compound	space group	case	method	remark	result
orthorhombic MnN₄PZn₂	Fmm2	Al_Zn defect, 1 out of 8	r2SCAN+rVV10	doubtful	total spin moment per cell 0.001 μB; maximum atom-resolved spin moment 3.651 μB
wolframite-type NbO₄Sc	-	Ba_Nb defect, 1 out of 4	DFT-PBEsol	doubtful	total spin moment per cell 3 μB
Sr2CuB2O6	P21/c	neutral Cu-on-Sr antisite, 44-atom cell	LDA+U	doubtful	total spin moment per cell 1 μB; maximum atom-resolved spin moment 0.613 μB
Hf4ZrS4Se6	-	Sb substituting for Se (site 4 of 6) in a sheet, 16.7% Sb	vdW-DF-cx	doubtful	total spin moment per cell 0.236 μB; maximum atom-resolved spin moment 0.061 μB
alpha-OsP₄	P2₁/c	neutral V_P defect (next to 2 Os and 2 P), 30 atoms per supercell	TM	-	total spin moment per cell 0.917 μB; maximum atom-resolved spin moment 0.129 μB
triclinic CdS₂Se₄Zn₅	P1	Fe_Zn defect (site 5 of 5), 1 out of 10	MS-PBEl	-	total spin moment per cell 4 μB; maximum atom-resolved spin moment 3.442 μB
trigonal InSiTe₃	P3̄1m	Rh_Te defect, 1 out of 18	r2SCAN+D3(BJ)	-	total spin moment per cell 1 μB; maximum atom-resolved spin moment 0.535 μB
triclinic Cu₅O₁₃Sc₅	P1	Y_Sc defect (site 3 of 5), with 20% yttrium	r2SCAN+D3(BJ)-ATM	-	total spin moment per cell 2 μB; maximum atom-resolved spin moment 0.596 μB
tetragonal LaNa₅O₁₆W₄	I4₁/a	Mg_Na defect (6-fold site), 1 out of 10	DFT-PBEsol	-	total spin moment per cell 1 μB
Mg2Cd3S4Te	I-4m2	Cu substituting for Mg, 10% Cu	DD-r2SCANH	-	total spin moment per cell 1 μB; maximum atom-resolved spin moment 0.589 μB
zinc-blende AlP	-	Mo_Al defect, 1 out of 27	WC	doubtful: the moment doesn't fit the electron count, so bands are partly filled on this k-mesh	total spin moment per cell 1.754 μB; maximum atom-resolved spin moment 1.068 μB
chalcopyrite CuGaTe₂	-	Cr_Ga defect, 1 out of 10	r2SCAN+rVV10	-	total spin moment per cell 3.003 μB; maximum atom-resolved spin moment 3.660 μB
In8P2As3Sb3	Cm	Zn substituting for In (site 1 of 8), 1 in 24	DFT-PBEsol	doubtful	total spin moment per cell 0.321 μB; maximum atom-resolved spin moment 0.037 μB
monoclinic AlK₃O₃	C2/m	Pb_Al defect, 1 out of 4	DFT-r2SCAN	-	total spin moment per cell 1 μB; maximum atom-resolved spin moment 0.238 μB
orthorhombic Ga₂O₄Zn	Imma	neutral V_Zn defect, 28 atoms per supercell	r2SCAN+rVV10	-	total spin moment per cell 2 μB; maximum atom-resolved spin moment 0.247 μB
cubic TeZn	F4̄3m	Ge_Te defect, 1 out of 16	DFT-r2SCAN	doubtful	total spin moment per cell 0.249 μB; maximum atom-resolved spin moment 0.042 μB
orthorhombic Mg₄O₇Zn₃	Imm2	N_O defect (site 4 of 7), with 2.86% nitrogen	DFT-PBEsol	-	total spin moment per cell 1 μB; maximum atom-resolved spin moment 0.321 μB
monoclinic Ge₂N₈Si₃Sn	Pm	neutral V_Ge defect (site 2 of 2), 28 atoms per supercell	DFT-PBEsol	doubtful: the moment doesn't fit the electron count, so bands are partly filled on this k-mesh	total spin moment per cell 3.502 μB; maximum atom-resolved spin moment 0.719 μB
NiAs-type BaO	P6₃/mmc	Br_O defect, with 6.25% bromine	DFT-HSE06	doubtful	total spin moment per cell 0.250 μB; maximum atom-resolved spin moment 0.004 μB
Rh2O3(II)-type Fe₂O₃	Pbcn	Mn_Fe defect, 1 out of 16	DFT-r2SCAN	-	total spin moment per cell 77 μB; maximum atom-resolved spin moment 4.052 μB
trigonal CdNa₂STe	P3m1	N_S defect, with 25% nitrogen	PBEsol+D3	-	total spin moment per cell 1 μB; maximum atom-resolved spin moment 0.818 μB
rhombohedral CaCl₆GeNa₂	R3	Se_Cl defect (site 1 of 2), 1 out of 24	optB86b-vdW	-	total spin moment per cell 0.998 μB; maximum atom-resolved spin moment 0.261 μB
orthorhombic Ba₂O₇Ta₂	Cmcm	Cs_Ba defect (12-fold site), 1 out of 8	r2SCAN+D3(BJ)	-	total spin moment per cell 0.993 μB; maximum atom-resolved spin moment 0.062 μB
orthorhombic AuBr₃Cs₄	Cmmm	neutral V_Br defect (site 2 of 2), 32 atoms per supercell	r2SCAN+D3(BJ)-ATM	-	total spin moment per cell 1 μB; maximum atom-resolved spin moment 0.022 μB
KTaO3	R-3	neutral K vacancy, 40-atom cell	DFT (LDA)	doubtful: the moment doesn't fit the electron count, so bands are partly filled on this k-mesh	total spin moment per cell 0.897 μB; maximum atom-resolved spin moment 0.049 μB
red lead (O₄Pb₃)	-	Cr_Pb defect (6-fold site), 1 out of 12	MS1	-	total spin moment per cell 2 μB; maximum atom-resolved spin moment 1.972 μB
rhombohedral Ge₂Si₉Sn	R3	N_Ge defect (site 2 of 2), 1 out of 8	DFT-PBEsol	doubtful	total spin moment per cell 0.487 μB; maximum atom-resolved spin moment 0.093 μB
monoclinic Mn₂O₃Ra	C2/m	neutral Fᵢ defect, 36 atoms per supercell	vdW-DF2	-	total spin moment per cell 0.999 μB; maximum atom-resolved spin moment 4.222 μB
trigonal As₂Ca₂Sr	P3̄m1	Bi_Ca defect, 1 out of 12	DFT-r2SCAN	doubtful: the moment doesn't fit the electron count, so bands are partly filled on this k-mesh	total spin moment per cell 0.780 μB; maximum atom-resolved spin moment 0.149 μB
tetragonal AsIn₄PSb₂	I4̄2m	Sn_In defect, 1 out of 16	DFT-HSE06	doubtful	total spin moment per cell 0.250 μB; maximum atom-resolved spin moment 0.041 μB
trigonal Al₄AsSb₃	P3m1	neutral V_Sb defect (site 2 of 3), 72 atoms per supercell	DFT (LDA)	doubtful: the moment doesn't fit the electron count, so bands are partly filled on this k-mesh	total spin moment per cell 0.672 μB; maximum atom-resolved spin moment 0.032 μB
trigonal MgS₅SeZn₅	P3m1	neutral V_Zn defect (site 5 of 5), 36 atoms per supercell	DFT-r2SCAN	doubtful: the moment doesn't fit the electron count, so bands are partly filled on this k-mesh	total spin moment per cell 0.751 μB; maximum atom-resolved spin moment 0.248 μB